- AlCu2InSSe3 [P1]: r²SCAN (remark: signs depend on the cell's orientation) EO coefficient r13 -0.95 pm/V, EO coefficient r53 -0.81 pm/V, EO coefficient r11 -0.72 pm/V, EO coefficient r31 -0.62 pm/V, EO coefficient r43 0.34 pm/V, EO coefficient r22 0.29 pm/V
- Cd8SeTe7 [F-43m]: HSE06 + SOC undoped Seebeck coefficient α at 600 K (scattering rate ∝ DOS) -933 uV/K, undoped Seebeck coefficient α at 900 K (scattering rate ∝ DOS) -622 uV/K